At the DFT (PBE) level, the ordered Sn$_{0.5}$Ge$_{0.5}$ (11$\bar{2}$0) surface in #166 (H-passivated thin film, t = 4.4 Å) shows an ionization energy of 4.99 eV. At the HSE06@PBE level, a sheet of BiSbTe3 in C2/m (2 layers) shows an ionization energy of 4.87 eV. According to hybrid DFT (HSE06), the CuCrS$_2$ (11$\bar{2}$0) surface in #160 (slab thickness = 7.0 Å) has an ionization energy of 5.75 eV. According to PBE+D3(BJ), a 2D sheet of BiSbSeTe$_2$ in #160 (layer count 2) (remark: doubtful) has an ionization energy of 4.96 eV. At the DFT (PBE) level, the MgZnPI (11$\bar{2}$0) surface in #156 (slab thickness = 4.3 Å) shows an ionization energy of 5.57 eV. According to r2SCAN+D3(BJ), a 2D sheet of ordered W$_{0.5}$Mo$_{0.5}$S$_2$ in #8 (1 monolayer) has an ionization energy of 6.01 eV. At the PBE+D3(BJ) level, a 2D sheet of MoSeTe in #160 (layer count 3) (remark: doubtful) shows an ionization energy of 5.35 eV. According to PBE+D3(BJ), a sheet of brucite MgH2O2 in P-3m1 (1 layer) has an ionization energy of 4.53 eV. At the DFT-LDA level, the (11-20) surface of Ge2Si in P3m1 (7.9 Å film, hydrogen-capped) shows an ionization energy of 4.67 eV. According to hybrid DFT (HSE06), the marcasite-type OsP$_2$ (010) surface (slab thickness = 11.8 Å) has an ionization energy of 5.92 eV. At the r2SCAN+rVV10 level, a 2D sheet of Hf$_2$SSe$_2$Te in #6 (layer count 2) shows an ionization energy of 5.24 eV. At the DFT (PBEsol) level, the CaCuP (11$\bar{2}$0) surface in #194 (slab thickness = 4.0 Å) shows an ionization energy of 3.84 eV. At the DFT (PBE) level, the Ba$_2$HfO$_4$ (001) surface in #139 (slab thickness = 6.8 Å) shows an ionization energy of 3.56 eV. According to RPBE, the (10-10) surface of R8 Ge in R-3 (9.3 Å film, hydrogen-capped) has an ionization energy of 4.31 eV. According to HSE06@PBE, the Ga$_2$AlSb$_3$ (100) surface in #44 (slab thickness = 8.7 Å) has an ionization energy of 4.92 eV. At the HSE03 level, the ordered Mg$_{0.25}$Zn$_{0.75}$O (11$\bar{2}$0) surface in #166 (slab thickness = 6.1 Å) shows an ionization energy of 5.75 eV. At the DFT (PBE) level, a neutral missing O atom (2-fold site) in a sheet of MgH$_4$ZnO$_4$ (supercell of 20 atoms) (remark: doubtful) shows an ionization energy of 4.14 eV. At the PBE0 level, the (010) surface of AlNbO4 in Pbcn (5.6 Å film) shows an ionization energy of 8.93 eV. According to DFT-LDA, the TiSi$_3$C$_4$ (11$\bar{2}$0) surface in #156 (slab thickness = 7.8 Å) has an ionization energy of 4.91 eV. At the DFT (r2SCAN) level, the In$_3$PAsSb (010) surface in #8 (slab thickness = 4.4 Å) shows an ionization energy of 5.29 eV. At the DFT (PBEsol) level, a 2D sheet of ordered GeSe$_{0.5}$Te$_{0.5}$ in #11 (layer count 2) shows an ionization energy of 4.40 eV. According to r2SCAN+rVV10, the In$_5$P$_2$AsSb$_2$ (11$\bar{2}$0) surface in #160 (slab thickness = 8.7 Å) has an ionization energy of 5.09 eV. According to DFT (PBEsol), the (11-20) surface of CuTaO3 in R-3c (10.3 Å film) has an ionization energy of 5.76 eV. At the DFT (PBE) level, the chalcopyrite CdGeAs$_2$ (110) surface (slab thickness = 4.3 Å) shows an ionization energy of 5.30 eV. At the PBE+D3(BJ) level, a sheet of BeCl2 in P-3m1 (2 layers) shows an ionization energy of 7.57 eV. At the DFT-LDA level, the ordered Ga$_{0.2}$Al$_{0.8}$As (100) surface in #82 (slab thickness = 18.0 Å) shows an ionization energy of 5.14 eV. According to DFT (r2SCAN), the (110) surface of TiNiSi in F-43m (7.9 Å film) has an ionization energy of 4.20 eV. At the DFT (r2SCAN) level, the (11-20) surface of InAl4Sb5 in R3m (6.7 Å film) shows an ionization energy of 5.07 eV. According to HSE06@PBE, the (11-20) surface of MgCdSe2 in R3m (10.8 Å film) has an ionization energy of 6.48 eV. At the DFT-LDA level, a 2D sheet of Sc$_2$Ge$_2$S$_5$ in #164 (1 monolayer) shows an ionization energy of 6.29 eV. According to rVV10, a 2D sheet of SnMgO$_2$ in #39 (layer count 3) has an ionization energy of 5.08 eV. According to PBE+D3(BJ), the Al$_3$P$_2$As (11$\bar{2}$0) surface in #156 (slab thickness = 5.9 Å) has an ionization energy of 5.48 eV.